Relaxed structures from a DFT study of a Si dangling bond (backed by three Si) near the interface of SiO2 on Si0.75Ge0.25(001) strained to Si

They can include metastable forms and reference structures, such as a clean host or a free molecule. Learned potentials proposed many of the starting structures, and made any amorphous part.

A reaction's end (FGe20H5O69Si113, charge +1, net moment 1 μB), relaxed in r2SCAN:
208
Lattice="10.8886 0 0 0 10.8886 0 0.5327 0.1803 30.2467" pbc="T T T"
O 2.709 8.258 0.046
O 8.301 2.633 0.221
Si 3.578 9.592 0.312
Si 4.423 4.145 0.6
Si 1.614 7.106 0.574
Si 1.262 1.326 0.694
Si 9.176 9.088 0.719
Si 7.194 1.519 0.754
Si 9.426 3.7 0.8
Si 7.601 7.249 0.798
F 5.05 8.954 0.924
Si 2.815 5.419 1.805
Si 2.762 0.09 1.994
Si 5.682 2.782 2.036
Si 8.381 5.42 2.02
Si 0.098 8.191 1.978
Si 8.288 10.813 2.071
Si 10.925 2.599 2.176
Si 5.9 7.931 2.197
Si 4.248 1.395 3.311
Si 1.517 4.061 3.3
Si 4.192 6.725 3.278
Si 7.004 4.106 3.426
Si 9.736 6.775 3.396
Si 1.475 9.528 3.351
Si 9.616 1.242 3.506
Si 6.959 9.53 3.505
Si 2.89 2.74 4.698
Si 2.893 8.167 4.666
Si 8.326 2.714 4.792
Ge 0.179 5.384 4.776
Ge 5.559 5.419 4.773
Si 8.372 8.141 4.78
Ge 0.137 10.806 4.846
Ge 5.522 10.893 4.796
Ge 1.567 6.815 6.144
Ge 1.535 1.383 6.151
Ge 6.949 1.382 6.195
Si 4.2 4.048 6.168
Si 9.68 4.034 6.181
Ge 6.965 6.817 6.175
Si 4.176 9.486 6.153
Si 9.662 9.46 6.233
Si 8.326 5.4 7.537
Si 5.562 8.178 7.544
Si 2.859 10.861 7.538
Si 0.143 2.708 7.565
Si 5.565 2.735 7.562
Si 2.891 5.424 7.556
Si 0.157 8.131 7.562
Si 8.314 10.862 7.566
Si 4.2 1.363 8.883
Si 9.657 1.353 8.929
Si 1.527 4.052 8.906
Si 6.967 4.061 8.915
Si 4.225 6.812 8.925
Si 9.672 6.769 8.894
Si 1.508 9.5 8.909
Si 6.933 9.516 8.912
Si 8.313 8.142 10.231
Si 2.897 2.723 10.282
Si 8.317 2.727 10.307
Ge 5.593 5.422 10.304
Ge 11.02 5.385 10.287
Si 2.874 8.183 10.294
Ge 11.014 10.845 10.309
Ge 5.539 10.894 10.283
Ge 1.548 1.358 11.694
Ge 6.904 1.401 11.716
Si 9.669 4.048 11.72
Si 4.232 4.054 11.704
Ge 1.528 6.778 11.687
Ge 6.994 6.816 11.712
Si 9.61 9.457 11.655
Si 4.184 9.552 11.7
Si 10.948 8.09 13.018
Si 5.573 8.222 13.013
Si 8.236 10.808 12.995
Si 11.053 2.704 13.063
Si 2.925 5.419 13.08
Si 8.349 5.417 13.112
Si 2.873 10.891 13.148
Si 5.55 2.771 13.172
Si 9.615 1.276 14.259
Si 1.43 9.419 14.325
Si 1.566 4.047 14.421
Si 4.279 6.874 14.384
Si 6.894 9.517 14.442
Si 6.986 4.124 14.517
Si 9.658 6.79 14.513
Si 4.197 1.411 14.57
Si 10.907 10.742 15.595
Si 8.386 2.641 15.71
Si 2.815 8.148 15.71
Ge 11.103 5.404 15.828
Si 8.283 8.21 15.817
Ge 5.78 5.732 15.855
Ge 5.593 10.912 15.912
Si 3.036 2.963 15.957
O 1.082 0.891 16.291
Si 10.086 3.612 16.991
Si 4.217 4.594 17.095
Si 1.823 6.569 17.138
Si 3.961 9.615 17.094
Si 9.43 9.75 17.108
Si 7.31 1.156 17.164
Si 0.818 1.998 17.447
O 2.328 2.614 17.454
Ge 6.941 7.179 17.511
O 3.036 5.598 17.66
O 8.378 10.897 17.659
H 3.027 10.543 17.788
H 9.651 3.981 18.349
O 5.028 3.973 18.359
O 10.005 8.963 18.427
O 6.815 2.009 18.463
O 1.112 7.209 18.453
Si 5.339 8.574 18.614
O 11.201 1.194 18.756
Si 6.332 3.407 19.12
O 7.557 4.477 19.158
O 9.595 6.417 19.202
Si 10.638 7.67 19.183
Si 8.013 6.031 19.388
O 5.94 9.865 19.455
O 4.736 7.55 19.754
Si 10.915 1.248 20.344
O 5.855 3.119 20.621
O 9.324 1.2 20.706
O 11.039 8.144 20.676
O 0.669 2.624 20.864
Si 5.629 10.431 20.949
O 4.631 0.809 20.999
O 7.734 6.349 20.97
O 0.691 10.793 20.977
O 3.256 3.003 21.223
Si 4.539 7.696 21.362
Si 4.705 2.361 21.458
O 1.582 4.992 21.606
Si 10.916 9.457 21.613
O 7.022 10.929 21.575
O 3.012 7.306 21.719
Si 8.582 0.279 21.828
Si 1.774 3.372 21.765
O 4.922 9.221 21.774
O 9.332 9.732 21.85
O 5.492 6.689 22.183
Si 6.989 6.136 22.399
Si 2.303 6.103 22.534
O 6.964 4.58 22.867
O 5.19 2.54 22.997
O 0.75 9.189 23.025
O 8.737 0.993 23.265
O 1.507 2.851 23.27
O 3.451 5.293 23.344
O 1.293 6.702 23.639
O 7.661 7.003 23.596
Si 6.181 3.522 23.821
H 1.957 3.271 24.01
Si 0.624 8.068 24.173
O 9.98 7.759 24.497
Si 8.081 1.244 24.708
O 7.197 2.597 24.67
O 5.306 4.372 24.891
Si 3.898 5.149 24.876
Si 8.535 7.247 24.93
O 7.176 10.84 25.135
O 2.708 4.249 25.531
O 1.327 8.599 25.512
O 4.037 6.589 25.588
O 9.304 1.468 25.747
O 8.658 5.839 25.745
O 7.913 8.395 25.908
O 5.395 8.88 25.88
H 2.778 10.627 25.995
Si 6.841 9.592 26.113
O 0.728 2.727 26.417
Si 4.522 7.726 26.628
Si 2.114 9.474 26.61
Si 2.017 3.603 26.835
Si 10.116 2.276 26.872
O 9.298 3.642 27.222
Si 8.929 5.228 27.215
O 3.23 8.47 27.267
O 3.131 2.671 27.55
O 5.231 4.335 27.621
O 6.826 10.214 27.63
O 1.077 10.019 27.735
O 5.503 1.657 27.823
O 1.628 4.806 27.834
O 5.41 6.984 27.783
O 10.168 6.052 27.893
O 10.301 1.229 28.112
O 7.595 5.463 28.102
Si 4.592 2.948 28.173
Si 6.007 5.58 28.331
Si 6.053 0.35 28.604
Si 0.538 5.532 28.768
Si 11.016 10.812 28.766
O 4.747 10.47 29.254
O 9.939 9.768 29.405
O 1.308 6.737 29.525
O 7.053 0.866 29.762
O 4.479 3.16 29.782
O 10.855 4.44 29.81
O 5.749 5.459 29.941
H 2.405 2.455 30.005
O 0.996 0.384 30.053

A reaction's end (FGe20H5O69Si113, charge +1, net moment 1 μB), relaxed in HSE06:
208
Lattice="10.8886 0 0 0 10.8886 0 0.5327 0.1803 30.2467" pbc="T T T"
O 2.826 8.194 0.18
O 8.334 2.711 0.276
Si 4.422 4.127 0.625
Si 1.669 7.094 0.591
Si 3.941 9.323 0.633
Si 1.287 1.276 0.707
Si 7.254 1.567 0.761
Si 9.455 3.776 0.841
Si 7.461 7.425 0.807
Si 9.181 9.138 0.767
Si 2.833 5.423 1.854
Si 2.825 0.037 1.979
Si 8.315 5.522 1.966
Si 0.113 8.204 1.975
Si 5.572 8.214 1.979
Si 5.683 2.771 2.054
Si 8.302 10.864 2.113
Si 0.061 2.607 2.185
Si 4.215 1.408 3.317
Si 1.513 4.077 3.31
Si 4.201 6.781 3.272
Si 1.48 9.553 3.346
Si 7 4.15 3.391
Si 9.695 6.817 3.365
Si 6.864 9.562 3.416
Si 9.62 1.293 3.524
Si 2.88 2.765 4.714
Si 2.872 8.175 4.673
Si 8.303 8.193 4.721
Ge 5.507 0.033 4.794
Si 8.311 2.766 4.79
Ge 0.14 5.414 4.752
Ge 5.539 5.452 4.751
Ge 0.129 10.821 4.847
Ge 1.523 1.399 6.147
Ge 1.53 6.834 6.128
Ge 6.948 6.843 6.146
Si 4.16 9.506 6.14
Ge 6.931 1.414 6.176
Si 4.194 4.082 6.152
Si 9.667 4.067 6.175
Si 9.614 9.482 6.193
Si 2.87 5.448 7.546
Si 8.309 5.433 7.529
Si 5.544 8.199 7.536
Si 11.006 8.157 7.541
Si 2.849 10.876 7.54
Si 11.016 2.731 7.563
Si 5.549 2.764 7.558
Si 8.294 10.89 7.554
Si 4.186 1.387 8.868
Si 9.638 1.376 8.913
Si 1.518 4.071 8.891
Si 6.953 4.087 8.896
Si 4.202 6.835 8.905
Si 9.652 6.796 8.881
Si 1.482 9.517 8.884
Si 6.918 9.538 8.893
Si 8.295 8.165 10.225
Si 2.883 2.742 10.277
Si 8.299 2.749 10.299
Ge 5.574 5.444 10.294
Ge 11.007 5.409 10.277
Si 2.849 8.202 10.283
Ge 5.526 10.915 10.276
Ge 10.996 10.864 10.298
Si 9.596 9.476 11.641
Ge 1.535 1.372 11.677
Ge 6.889 1.422 11.707
Si 4.22 4.07 11.69
Si 9.655 4.067 11.7
Ge 1.514 6.795 11.679
Ge 6.976 6.835 11.697
Si 4.162 9.571 11.68
Si 11.037 2.721 13.047
Si 10.933 8.111 13.013
Si 5.551 8.24 12.999
Si 8.224 10.821 12.988
Si 2.915 5.431 13.072
Si 8.334 5.433 13.098
Si 2.858 10.905 13.139
Si 5.532 2.788 13.168
Si 9.607 1.29 14.241
Si 1.421 9.436 14.317
Si 1.554 4.055 14.399
Si 4.267 6.887 14.37
Si 6.875 9.528 14.425
Si 6.974 4.14 14.5
Si 9.64 6.806 14.494
Si 4.179 1.421 14.559
Si 10.892 10.757 15.584
Si 8.374 2.651 15.686
Si 2.807 8.159 15.698
Ge 11.09 5.413 15.8
Ge 5.772 5.75 15.844
Si 8.257 8.216 15.802
Si 3.015 2.974 15.944
Ge 5.576 10.917 15.902
O 1.056 0.896 16.299
Si 10.07 3.624 16.962
Si 7.298 1.168 17.141
Si 4.204 4.602 17.076
Si 1.812 6.574 17.113
Si 3.957 9.611 17.093
Si 9.409 9.756 17.082
Si 0.799 2.014 17.444
O 2.305 2.629 17.432
Ge 6.936 7.182 17.511
O 3.023 5.606 17.63
O 8.365 10.908 17.624
H 3.019 10.54 17.777
O 5.024 3.983 18.332
H 9.621 4.011 18.309
O 6.806 2.029 18.429
O 1.094 7.217 18.416
O 9.99 8.96 18.387
Si 5.333 8.573 18.624
O 11.187 1.237 18.765
Si 6.318 3.415 19.104
O 7.545 4.483 19.143
O 9.59 6.428 19.186
Si 10.63 7.681 19.159
Si 8.017 6.027 19.391
O 5.918 9.871 19.451
O 4.76 7.543 19.766
Si 10.921 1.263 20.357
O 5.836 3.118 20.596
O 11.05 8.167 20.636
O 9.335 1.205 20.727
O 0.676 2.632 20.883
O 4.648 0.803 21.019
O 7.758 6.327 20.972
Si 5.638 10.424 20.955
O 0.706 10.802 20.959
O 3.257 2.986 21.244
Si 4.574 7.682 21.378
Si 4.713 2.357 21.466
O 1.595 4.984 21.64
Si 10.94 9.463 21.597
O 7.046 10.901 21.552
O 3.055 7.273 21.728
Si 8.597 0.266 21.835
Si 1.782 3.366 21.793
O 4.938 9.212 21.777
O 9.361 9.731 21.843
O 5.544 6.696 22.199
Si 7.034 6.122 22.415
Si 2.336 6.089 22.559
O 6.992 4.566 22.871
O 5.218 2.543 22.991
O 0.789 9.181 22.993
O 8.731 0.961 23.276
O 1.511 2.831 23.287
O 3.472 5.26 23.357
O 7.736 6.97 23.6
O 1.345 6.719 23.658
Si 6.211 3.511 23.83
H 1.962 3.229 24.036
Si 0.674 8.091 24.174
O 10.033 7.781 24.497
Si 8.088 1.212 24.724
O 7.212 2.569 24.672
O 5.343 4.365 24.896
Si 3.926 5.122 24.888
Si 8.601 7.24 24.939
O 7.181 10.814 25.153
O 1.38 8.656 25.493
O 2.761 4.204 25.553
O 4.049 6.576 25.563
O 9.321 1.437 25.743
O 8.757 5.842 25.755
O 7.957 8.384 25.896
O 5.441 8.832 25.959
Si 6.881 9.566 26.15
H 2.839 10.628 26.114
O 0.775 2.672 26.373
Si 4.543 7.664 26.651
Si 2.154 9.453 26.66
Si 2.033 3.566 26.84
Si 10.169 2.233 26.85
O 9.397 3.617 27.199
Si 8.975 5.186 27.215
O 3.249 8.408 27.282
O 3.1 2.625 27.603
O 6.913 10.206 27.648
O 5.254 4.171 27.671
O 1.603 4.779 27.808
O 5.391 6.834 27.763
O 1.095 9.952 27.785
O 5.362 1.468 28.007
O 7.588 5.288 28.018
O 10.161 6.028 27.965
O 10.357 1.191 28.089
Si 4.552 2.839 28.265
Si 6.025 5.455 28.321
Si 6.155 0.248 28.722
Si 0.576 5.532 28.787
Si 11.03 10.778 28.787
O 9.928 9.768 29.437
O 1.392 6.726 29.518
F 7.649 7.471 29.494
O 5.117 10.214 29.562
O 7.225 0.941 29.715
O 4.403 3.141 29.856
O 10.939 4.47 29.88
O 5.788 5.372 29.938
H 2.371 2.414 29.998
O 0.967 0.361 30.095

A reaction's end (FGe20H5O69Si113, charge +1, net moment 1 μB), relaxed in HSE06:
208
Lattice="10.8886 0 0 0 10.8886 0 0.5327 0.1803 30.2467" pbc="T T T"
O 2.859 8.119 0.173
O 8.323 2.684 0.266
Si 8.763 9.208 0.48
Si 4.452 4.083 0.63
Si 1.807 6.951 0.649
Si 3.949 9.273 0.639
Si 1.247 1.184 0.666
Si 7.363 7.277 0.743
Si 7.225 1.565 0.767
Si 9.458 3.74 0.824
F 10.354 8.686 0.956
Si 2.91 5.315 1.904
Si 8.347 5.492 1.961
Si 5.571 8.153 1.96
Si 2.813 10.869 1.954
Si 0.088 2.574 2.141
Si 5.687 2.739 2.063
Si 8.252 10.846 2.093
Si 0.417 7.914 2.27
Si 4.206 1.361 3.311
Si 1.524 4.012 3.33
Si 4.236 6.73 3.302
Si 7.018 4.119 3.4
Si 9.675 6.732 3.446
Si 6.866 9.497 3.406
Si 9.661 1.237 3.485
Si 1.566 9.544 3.454
Si 2.893 2.712 4.724
Si 2.934 8.117 4.726
Si 8.305 8.167 4.738
Si 8.342 2.708 4.758
Ge 0.174 5.342 4.791
Ge 5.57 5.406 4.773
Ge 5.516 10.875 4.776
Ge 0.13 10.794 4.869
Ge 1.537 1.365 6.174
Ge 6.948 1.376 6.163
Si 4.208 4.038 6.166
Si 9.675 4 6.192
Ge 1.552 6.791 6.16
Ge 6.966 6.807 6.172
Si 9.623 9.445 6.214
Si 4.2 9.475 6.177
Si 5.57 2.722 7.549
Si 8.329 5.389 7.529
Si 11.02 8.121 7.547
Si 2.865 10.84 7.547
Si 0.143 2.691 7.579
Si 2.892 5.404 7.558
Si 5.574 8.165 7.558
Si 8.304 10.861 7.552
Si 9.648 1.341 8.926
Si 4.205 1.355 8.876
Si 1.53 4.039 8.908
Si 6.965 4.052 8.902
Si 4.219 6.802 8.921
Si 9.668 6.758 8.889
Si 1.495 9.484 8.896
Si 6.939 9.512 8.912
Si 8.316 8.135 10.224
Si 2.902 2.712 10.274
Si 8.313 2.721 10.297
Ge 5.591 5.412 10.293
Ge 11.023 5.381 10.282
Si 2.864 8.174 10.282
Ge 11.009 10.833 10.299
Ge 5.541 10.888 10.279
Si 9.61 9.449 11.648
Ge 1.547 1.349 11.681
Ge 6.902 1.399 11.712
Si 4.231 4.046 11.693
Si 9.665 4.043 11.706
Ge 1.526 6.774 11.685
Ge 6.989 6.812 11.699
Si 4.174 9.547 11.685
Si 11.05 2.702 13.042
Si 10.948 8.092 13.013
Si 5.564 8.219 12.994
Si 8.237 10.8 12.983
Si 2.928 5.412 13.068
Si 8.346 5.413 13.095
Si 2.871 10.885 13.136
Si 5.544 2.769 13.164
Si 9.618 1.273 14.238
Si 1.429 9.421 14.319
Si 1.562 4.042 14.399
Si 4.276 6.872 14.368
Si 6.884 9.514 14.421
Si 6.981 4.126 14.499
Si 9.65 6.791 14.493
Si 4.188 1.409 14.557
Si 10.902 10.745 15.581
Si 8.383 2.639 15.677
Si 2.817 8.145 15.696
Ge 11.101 5.407 15.796
Ge 5.78 5.738 15.841
Si 8.268 8.206 15.795
Si 3.024 2.963 15.938
Ge 5.588 10.909 15.894
O 1.064 0.88 16.307
Si 10.076 3.619 16.95
Si 7.308 1.163 17.137
Si 4.21 4.594 17.072
Si 1.819 6.566 17.117
Si 3.963 9.609 17.081
Si 9.415 9.749 17.075
Si 0.805 2.014 17.434
O 2.314 2.622 17.43
Ge 6.939 7.184 17.504
O 3.03 5.596 17.634
O 8.371 10.9 17.625
H 3.026 10.539 17.767
O 5.032 3.977 18.33
H 9.626 4.003 18.299
O 6.821 2.028 18.429
O 1.101 7.208 18.424
O 9.997 8.957 18.383
Si 5.34 8.585 18.614
O 11.182 1.254 18.763
Si 6.33 3.416 19.098
O 7.553 4.487 19.15
O 9.595 6.431 19.2
Si 10.637 7.683 19.158
Si 8.017 6.037 19.384
O 5.919 9.888 19.446
O 4.763 7.562 19.764
Si 10.911 1.289 20.351
O 5.845 3.125 20.593
O 11.048 8.186 20.637
O 9.327 1.233 20.731
O 0.662 2.659 20.881
Si 5.63 10.449 20.943
O 4.635 0.827 21.011
O 7.742 6.351 20.965
O 0.696 10.829 20.956
O 3.249 3.02 21.214
Si 4.7 2.383 21.448
Si 4.565 7.714 21.368
O 1.586 5.018 21.624
Si 10.931 9.488 21.586
O 7.033 10.93 21.552
O 3.04 7.316 21.713
Si 8.585 0.291 21.831
Si 1.777 3.398 21.772
O 4.927 9.244 21.772
O 9.351 9.756 21.839
O 5.53 6.735 22.204
Si 7.018 6.153 22.403
Si 2.318 6.131 22.537
O 6.969 4.598 22.864
O 5.179 2.583 22.983
O 0.779 9.219 22.988
O 8.713 0.979 23.28
O 1.522 2.872 23.274
O 3.463 5.316 23.338
O 1.324 6.752 23.642
O 7.726 6.991 23.596
Si 6.176 3.548 23.815
H 1.966 3.291 24.014
Si 0.66 8.126 24.16
O 10.017 7.828 24.493
Si 8.064 1.26 24.717
O 7.175 2.605 24.658
O 5.318 4.407 24.89
Si 3.911 5.183 24.867
Si 8.586 7.285 24.928
O 7.163 10.866 25.178
O 2.732 4.29 25.536
O 1.365 8.683 25.486
O 4.042 6.627 25.563
O 9.296 1.531 25.731
O 8.754 5.908 25.779
O 7.931 8.426 25.883
O 5.414 8.873 25.988
Si 6.859 9.605 26.152
H 2.788 10.672 26.155
O 0.736 2.799 26.37
Si 4.511 7.703 26.67
Si 2.107 9.48 26.67
Si 10.134 2.339 26.835
Si 2.025 3.65 26.829
O 9.335 3.7 27.223
Si 8.971 5.283 27.248
O 3.208 8.442 27.298
O 3.109 2.697 27.552
O 5.342 4.163 27.674
O 6.901 10.214 27.663
O 1.636 4.855 27.827
O 5.341 6.857 27.794
O 1.015 9.968 27.781
O 5.318 1.459 28.006
O 10.184 6.091 27.996
O 10.352 1.29 28.059
O 7.606 5.49 28.088
Si 4.554 2.86 28.244
Si 6.018 5.489 28.338
Si 6.118 0.248 28.727
Si 10.93 10.83 28.732
Si 0.58 5.546 28.822
O 9.688 9.871 29.231
O 1.369 6.7 29.644
O 5.103 10.188 29.565
O 7.187 0.941 29.719
O 4.372 3.16 29.831
O 10.915 4.421 29.833
H 2.392 2.205 29.886
O 5.781 5.372 29.951
O 0.791 0.321 30.115
